{"compound": "WMoO6", "space_group": "P4mm, No. 99", "system": "N on the O site (next to 1 W), x_N = 4.17%", "method": "PBEsol", "lattice constant a [angstrom]": 5.314, "cell parameter along the c axis [angstrom]": 3.963, "average nearest-neighbor distance at the doped site [angstrom]": 1.803, "lattice volume change on a per-atom basis [%]": 0.366}
{"compound": "TiRuO4", "space_group": "Cmmm, No. 65", "method": "PBE", "lattice constant a [angstrom]": 6.550, "cell length b [angstrom]": 6.664, "cell parameter along the c axis [angstrom]": 2.971, "ρ_calc [g cm⁻³]": 5.454, "average nearest-neighbor distance [angstrom]": 1.972, "average bond length from Ru to its 6 closest atoms [angstrom]": 1.993}
{"compound": "Sr2HfTiO6", "space_group": "P4/mmm", "method": "PBEsol", "lattice constant a [angstrom]": 5.631, "cell parameter along the c axis [angstrom]": 4.012, "ρ_calc [g cm⁻³]": 6.495, "average nearest-neighbor distance [angstrom]": 2.133, "average bond length from Sr to its 12 closest atoms [angstrom]": 2.823}
{"compound": "SiGe", "space_group": "Pmma, No. 51", "method": "PBE", "lattice constant a [angstrom]": 3.965, "cell length b [angstrom]": 3.974, "cell parameter along the c axis [angstrom]": 5.605, "ρ_calc [g cm⁻³]": 3.788, "average nearest-neighbor distance [angstrom]": 2.410, "smallest separation between two non-hydrogen atoms [angstrom]": 2.389}